## monoclinic Sb4Se3SI4 [Pm]
DFT (LDA) results
remark: doubtful: it includes the strain energy of another functional's geometry
E_mix (ref. SbSeI and SbSI, both Pnma): 1.809 meV atom⁻¹